compound & symmetry & method & result \\
\hline
Cs3In2Sb2 & Immm & r²SCAN+rVV10 & smallest eigenvalue of the plasma frequency tensor 0.14 eV; ω_p,mid/ω_p,max (principal values) 0.70; flat-surface absorptance averaged over the solar spectrum 71 %; visible light transmission (VLT) at 10 nm film thickness 48 %; −Re(ε)/Im(ε) at a wavelength of 633 nm 0.00; reflectivity R(λ = 633 nm) 29 % \\
Cu2MgSiTe4 & I-42m & r²SCAN+rVV10 & lattice contribution to the thermal conductivity at 300 K, maximized over direction (Boltzmann equation, r2SCAN functional) 6.52 W/m-K \\